First-principles data

Calculations on ordered Hf0.5Ti0.5O2 (001) (C2/m, No. 12) (13.1 Å film) with PBE yield a surface energy σ of 0.46 J m-2.